Simulation summary

With optPBE-vdW, we obtain for Sc4ZrTaCo6 intermetallic (I4/mmm) a net magnetic moment μ of 0.25 Bohr magnetons per atom.

With LDA, we obtain for a (110)-oriented surface of Co2Pd2Ni3 intermetallic (Imm2) (10.4 Å thick layer) a net magnetic moment μ of 0.91 Bohr magnetons per atom.